Calculated properties

## C5H12Te4 (space group I-4)
SCAN results
remark: doubtful: it includes the strain energy of another functional's geometry
formation energy: 0.07 eV/atom

## Hg$_2$GeS$_4$ (space group I$\bar{4}$2m, #121)
rVV10 results
remark: doubtful: it includes the strain energy of another functional's geometry
formation energy: -0.27 eV/atom

## Mn$_5$Ga$_2$Ge (space group I$\bar{4}$m2, #119)
r2SCAN results
remark: not the ground state
formation energy: -0.08 eV/atom

## Ba$_6$MgAu (space group I4/mmm, #139)
r2SCAN results
formation energy: -0.17 eV/atom

## Zn$_4$O$_3$Te (space group I$\bar{4}$2m, #121)
WC results
remark: doubtful: it includes the strain energy of another functional's geometry
formation energy: -1.01 eV/atom

## Al$_4$PAsBiSb (space group Pm, #6)
r2SCAN results
formation energy: -0.32 eV/atom

## In$_2$TaNbO$_8$ (space group P2, #3)
r2SCAN results
formation energy: -2.61 eV/atom

## Ta$_2$WSi$_3$C$_6$ (space group P3m1, #156)
r2SCAN results
formation energy: -0.05 eV/atom

## Y3PdCd2 (space group P4/mmm)
PBEsol results
formation energy: -0.54 eV/atom

## TaTi$_3$Al$_8$ (space group Cm, #8)
PBEsol results
formation energy: -0.39 eV/atom

## SrCu$_4$Sn$_2$ (space group I4/mcm, #140)
vdW-DF3-opt1 results
formation energy: -0.24 eV/atom

## CaSnS$_2$ (space group P4/nmm, #129), started as P21/m
LDA results
remark: doubtful: it includes the strain energy of another functional's geometry
formation energy: -1.42 eV/atom